Computed values

| crystal | space group | method | result |
|---|---|---|---|
| K2Zn2Mo3O12 | P21/c | HSE06 | calculated band gap 5.06 eV |
| HfTiCu2Sn4 | P4mm | r2SCAN | mean interband ε2 from 800 to 2500 nm 32 |
| HoMn2O5 | Pbam | r2SCAN+U shifted to the HSE06 gap | refractive index at 589 nm (along a) 2.25; refractive index at 589 nm (along b) 2.39; refractive index at 589 nm (along c) 2.43 |
| Ca2PtAu3Ga4 | P-4m2 | r2SCAN | field gradient Vzz (Ca) 0.77 ×10²¹ V/m²; field gradient's asymmetry (Ca) 0.33; quadrupole coupling size (Ca) 0.763 MHz; highest NQR line (Ca) 0.162 MHz |
| In2Bi | P63/mmc | r2SCAN+rVV10 | absorption of a small sphere in water (400 to 700 nm) 7.1 μm²/μm³; absorption of a small sphere in water (700 to 1350 nm) 2.2 μm²/μm³ |
| La6Co13In | I4/mcm | r2SCAN | site moments (In) -0.06 μB |
| NaH2AsO4·H2O | P21/m | r2SCAN+rVV10 | mean Bader basin volume (Na) 8.4 Å³; mean Bader basin volume (H) 1.6 Å³; mean Bader basin volume (As) 8.0 Å³; mean Bader basin volume (O) 17.5 Å³ |
| LiSrSeI | R-3m | r2SCAN+rVV10 | formation energy -1.82 eV/atom |
| V2Rh | C2/m | r2SCAN | mean Bader basin volume (V) 11.1 Å³; mean Bader basin volume (Rh) 18.4 Å³ |
| Zr2MnZn | P4/mmm | r2SCAN | states at the Fermi level per eV per atom of its element (Zr 4d) 0.84; states at the Fermi level per eV per atom of its element (Mn 3d) 1.07; states at the Fermi level per eV per atom of its element (Zn 3d) 0.012 |
| SrGa2Al2 | I4/mmm | r2SCAN | reflectance (450 nm) 59 %; reflectance (550 nm) 60 %; reflectance (633 nm) 53 %; reflectance (650 nm) 51 % |
| CaRuCu | Imma | r2SCAN | shear modulus 46.7 GPa; Young's modulus 123 GPa; Poisson ratio 0.31; density 6.62 g/cm³; hydrostatic bulk modulus 107 GPa; universal anisotropy index 0.73 |